## beta-Ga₂O₃ (010) (clean surface), surface Ga atom (bonded to 3 O, and to Cl of the adsorbate; 0.1 Å below the adsorbate-free surface's top heavy atom) beside reacted Cl2 (split into Cl (on O) and Cl (on Ga)), adsorption density 0.73 nm⁻²
PBEsol ΔSCF on r2SCAN+rVV10 geometries results
remark: its lab check passed, but had no case like this; the surface is metastable, as it has a lower form; its calibration, in a metal, may not carry over; other products may be lower
Ga 2p3/2 core ionization energy (relative to the vacuum level of the surface with no adsorbate, calibrated using one experimental peak): 1123.12 eV

## clean GaAs(110), surface Ga atom (bonded to 3 As, and to N of the adsorbate; 0.2 Å below the adsorbate-free surface's top heavy atom) beside intact adsorbed SiMe2(NMe2)2, adsorption density 0.74 nm⁻²
r2SCAN ΔSCF on r2SCAN+rVV10 geometries results
remark: its lab check passed, but had no case like this; its calibration, in a metal, may not carry over
Ga 2p3/2 core ionization energy (relative to the vacuum level of the surface with no adsorbate, calibrated using one experimental peak): 1121.92 eV